{"formula": "BaTiOF4", "sg": "Pbcm", "case": "(010) face, top layer 3 F, then Ba, from the bulk band edges", "xc": "DFT-HSE06", "ionization energy [eV]": 7.60}
{"formula": "dittmarite-type KMgPO4·H2O", "case": "(100) face, top layer O, then H", "xc": "DFT-r2SCAN", "outer atoms move out from slab middle (O) [Å]": -0.16}